Compound, Symmetry, Method, Volume [Å³ per atom]
Ta4GaAlC2, P-6m2, r²SCAN+D3(BJ)-ATM+SOC, 14.1